Simulation summary

crystal & symmetry & system & functional & remark & result \\
\hline
WMo3N4 & P-6m2 & C substituting for N (next to 3 Mo and 3 W), 1 in 16 & PBEsol & - & average DOS within approximately ±0.4 eV of the Fermi level 0.391 states/eV per atom \\
MoP & P-6m2 & (11-20) surface, 9.6 Å film & PBE & doubtful: it includes the strain energy of another functional's geometry & surface formation energy 2.41 J m-2 \\
cubic mercury telluride & F$\bar{4}$3m, No. 216 & Te-site Bi (BiTe), 6.25% Bi doping & AM05 & - & computed E$_{gap}$ (HOMO-LUMO) 0.000 eV \\
(1 0 0)-oriented NiCoB$_2$ surface & Pmn2$_1$, No. 31 & 7.4 Å slab & LDA & - & work function φ 5.49 eV \\